First-principles data

r2SCAN predicts that an O atom (of a hydroxyl; neighbours Ga at 2.09 Å (which has 5 O), Ga at 2.10 Å (5 O), Zn at 2.15 Å (4 O); H at 0.968 Å; 0.97 Å from the defect) at interstitial H (charge +1; as a hydroxyl; nearest metals Ga at 2.4 Å, Ga at 2.5 Å, Ga at 2.5 Å, Ga at 2.6 Å and Zn at 2.8 Å) in low-density amorphous InGaZnO4 (5.24 g/cm³) (remark: not checked against measurements; a learned potential made the glass; without the cell's charged background, about 0.2 eV higher per unit of positive charge; with the core hole its sign may differ) has an initial-state ΔBE(O 1s) vs. the O mean in the defect-free film of 1.03 eV and an initial-state oxygen 1s core-electron binding energy minus that of the same atom without the defect of 1.65 eV.

r2SCAN predicts that an O atom (bonded to 4 In; 2.75 Å from the defect) at interstitial H (charge -1; as a hydroxyl; nearest metals Ga at 2.5 Å, In at 2.6 Å, In at 2.8 Å, In at 2.9 Å and In at 3.0 Å) in a-InGaO (In:Ga = 1:1) (remark: not checked against measurements; a learned potential made the glass; metals trap two of the electrons, and in HSE06 such forms are almost never as stable as charge +1; includes a lasting rearrangement of the glass; without the cell's charged background, about 0.2 eV higher per unit of positive charge; with the core hole its sign may differ) has an initial-state ΔBE(O 1s) vs. the O mean in the defect-free film of -0.09 eV and an initial-state oxygen 1s core-electron binding energy minus that of the same atom without the defect of -0.11 eV.

r2SCAN gives an O atom (bonded to 2 In and 1 Ga; 2.66 Å from the defect) at interstitial H (charge +1; as a hydroxyl; nearest metals In at 2.6 Å, In at 2.7 Å, In at 2.7 Å, Zn at 2.8 Å and Ga at 3.2 Å) in amorphous oxide with a metal composition of In:Ga:Zn = 2:1:1 (remark: not checked against measurements; a learned potential made the glass; without the cell's charged background, about 0.2 eV higher per unit of positive charge; with the core hole its sign may differ) an initial-state ΔBE(O 1s) vs. the O mean in the defect-free film of -0.04 eV and an initial-state oxygen 1s core-electron binding energy minus that of the same atom without the defect of 0.26 eV.

r2SCAN gives an O atom (neighbours In at 2.10 Å (which has 5 O), In at 2.19 Å (6 O), In at 2.27 Å (6 O), In at 2.33 Å (6 O)) in amorphous oxide with a metal composition of In:Ga:Zn = 4:1:1 (no defects, quench #2) (remark: not checked against measurements; a learned potential made the glass) an initial-state ΔBE(O 1s) vs. the O mean in the defect-free film of 0.18 eV.

r2SCAN gives an O atom (bonded to 3 In and 1 Zn; 3.44 Å from the defect) at interstitial H (charge -1; as a hydroxyl; nearest metals In at 2.5 Å, In at 2.6 Å, In at 2.8 Å, In at 2.8 Å and Zn at 3.4 Å) in amorphous oxide with a metal composition of In:Ga:Zn = 10:1:1 (remark: not checked against measurements; a learned potential made the glass; it may ionize in a larger cell; metals trap two of the electrons, and in HSE06 such forms are almost never as stable as charge +1; without the cell's charged background, about 0.2 eV higher per unit of positive charge; with the core hole its sign may differ) an initial-state ΔBE(O 1s) vs. the O mean in the defect-free film of 0.11 eV and an initial-state oxygen 1s core-electron binding energy minus that of the same atom without the defect of -0.25 eV.

r2SCAN predicts that an O atom (neighbours Ga at 1.94 Å (which has 5 O), Zn at 1.96 Å (4 O), In at 2.21 Å (6 O), In at 2.25 Å (5 O); 2.45 Å from the defect) at an O vacancy (charge 0; the missing O was bonded to 3 In and 1 Zn; nearest metals In at 1.9 Å, In at 2.2 Å, Zn at 2.3 Å, In at 2.3 Å and Zn at 3.2 Å) in amorphous oxide with a metal composition of In:Ga:Zn = 4:2:3 (remark: not checked against measurements; a learned potential made the glass; it may ionize in a larger cell; with the core hole its sign may differ) has an initial-state ΔBE(O 1s) vs. the O mean in the defect-free film of 0.08 eV and an initial-state oxygen 1s core-electron binding energy minus that of the same atom without the defect of 0.50 eV.

r2SCAN gives an O atom (neighbours Ga at 1.84 Å (which has 4 O), Ga at 1.86 Å (4 O), In at 2.27 Å (5 O)) in amorphous oxide with a metal composition of In:Ga:Zn = 2:2:1 (no defects, quench #6) (remark: not checked against measurements; a learned potential made the glass) an initial-state ΔBE(O 1s) vs. the O mean in the defect-free film of 0.08 eV.

r2SCAN predicts that an O atom (bonded to 2 In and 1 Ga; 3.33 Å from the defect) at an O vacancy (charge +2; the missing O was bonded to 3 In; nearest metals In at 2.5 Å, In at 2.5 Å, In at 2.5 Å, In at 3.3 Å and Zn at 3.4 Å) in amorphous oxide with a metal composition of In:Ga:Zn = 2:1:2 (remark: not checked against measurements; a learned potential made the glass; includes a lasting rearrangement of the glass; without the cell's charged background, about 0.2 eV higher per unit of positive charge; with the core hole its sign may differ) has an initial-state ΔBE(O 1s) vs. the O mean in the defect-free film of -0.03 eV and an initial-state oxygen 1s core-electron binding energy minus that of the same atom without the defect of 0.08 eV.

r2SCAN gives an O atom (bonded to 2 In and 1 Ga; 3.16 Å from the defect) at an O vacancy (charge +2; the missing O was bonded to 2 In and 2 Ga; nearest metals Ga at 2.0 Å, In at 2.4 Å, In at 3.0 Å, Ga at 3.1 Å and In at 3.3 Å) in a-InGaO (In:Ga = 1:5) (remark: not checked against measurements; a learned potential made the glass; includes a lasting rearrangement of the glass; without the cell's charged background, about 0.2 eV higher per unit of positive charge; with the core hole its sign may differ) an initial-state ΔBE(O 1s) vs. the O mean in the defect-free film of -0.27 eV and an initial-state oxygen 1s core-electron binding energy minus that of the same atom without the defect of 0.38 eV.

r2SCAN gives an O atom (bonded to 1 In and 2 Zn; 3.50 Å from the defect) at an O vacancy (charge 0; the missing O was bonded to 1 In and 3 Zn; nearest metals In at 1.6 Å, Zn at 1.8 Å, Zn at 2.3 Å, Zn at 2.4 Å and Ga at 3.6 Å) in amorphous oxide with a metal composition of In:Ga:Zn = 1:1:2 (remark: not checked against measurements; a learned potential made the glass; with the core hole its sign may differ) an initial-state ΔBE(O 1s) vs. the O mean in the defect-free film of -0.75 eV and an initial-state oxygen 1s core-electron binding energy minus that of the same atom without the defect of -0.11 eV.

r2SCAN gives an O atom (bonded to 4 In; 3.43 Å from the defect) at an O vacancy (charge +2; the missing O was bonded to 3 In and 1 Ga; nearest metals Ga at 1.9 Å, In at 2.3 Å, In at 2.5 Å, In at 2.5 Å and In at 3.4 Å) in a-InGaO (In:Ga = 3:1) (remark: not checked against measurements; a learned potential made the glass; includes a lasting rearrangement of the glass; without the cell's charged background, about 0.2 eV higher per unit of positive charge; with the core hole its sign may differ) an initial-state ΔBE(O 1s) vs. the O mean in the defect-free film of 0.02 eV and an initial-state oxygen 1s core-electron binding energy minus that of the same atom without the defect of 0.04 eV.

r2SCAN predicts that an O atom (bonded to 3 In and 1 Zn; 3.41 Å from the defect) at interstitial H (charge +1; as a hydroxyl; nearest metals In at 2.6 Å, In at 2.6 Å, In at 2.7 Å, In at 3.1 Å and In at 3.3 Å) in amorphous oxide with a metal composition of In:Ga:Zn = 3:1:2 (remark: not checked against measurements; a learned potential made the glass; without the cell's charged background, about 0.2 eV higher per unit of positive charge; with the core hole its sign may differ) has an initial-state ΔBE(O 1s) vs. the O mean in the defect-free film of 0.06 eV and an initial-state oxygen 1s core-electron binding energy minus that of the same atom without the defect of -0.03 eV.

r2SCAN predicts that an O atom (bonded to 1 Ga and 2 Zn; 3.14 Å from the defect) at interstitial H (charge -1; as H on metal; nearest metals Zn at 1.7 Å, In at 2.0 Å, In at 2.8 Å, In at 3.0 Å and Zn at 3.1 Å) in amorphous oxide with a metal composition of In:Ga:Zn = 5:1:6 (remark: not checked against measurements; a learned potential made the glass; usually not the lowest form at this charge; without the cell's charged background, about 0.2 eV higher per unit of positive charge; with the core hole its sign may differ) has an initial-state ΔBE(O 1s) vs. the O mean in the defect-free film of -0.46 eV and an initial-state oxygen 1s core-electron binding energy minus that of the same atom without the defect of 0.05 eV.

r2SCAN predicts that an O atom (bonded to 3 Ga and 1 Zn; to 2 Ga and 1 Zn without the defect; 3.69 Å from the defect) at an O vacancy (charge +2; the missing O was bonded to 2 Ga and 2 Zn; nearest metals Ga at 2.5 Å, Zn at 2.6 Å, Zn at 3.0 Å, Ga at 3.1 Å and Zn at 3.1 Å) in a-GaZnO (Ga:Zn = 1:1) (remark: not checked against measurements; a learned potential made the glass; without the cell's charged background, about 0.2 eV higher per unit of positive charge; with the core hole its sign may differ) has an initial-state ΔBE(O 1s) vs. the O mean in the defect-free film of 0.54 eV and an initial-state oxygen 1s core-electron binding energy minus that of the same atom without the defect of 0.46 eV.

r2SCAN predicts that an O atom (bonded to 2 Ga and 1 Zn; to 3 Ga and 1 Zn without the defect; 3.44 Å from the defect) at interstitial H (charge -1; as a hydroxyl; nearest metals Ga at 2.4 Å, Ga at 2.5 Å, In at 2.6 Å, Ga at 2.7 Å and In at 2.9 Å) in amorphous In-Ga-Zn oxide (In:Ga:Zn = 1:4:1) (remark: not checked against measurements; a learned potential made the glass; metals trap two of the electrons, and in HSE06 such forms are almost never as stable as charge +1; includes a lasting rearrangement of the glass; without the cell's charged background, about 0.2 eV higher per unit of positive charge; with the core hole its sign may differ) has an initial-state ΔBE(O 1s) vs. the O mean in the defect-free film of -0.60 eV and an initial-state oxygen 1s core-electron binding energy minus that of the same atom without the defect of -0.92 eV.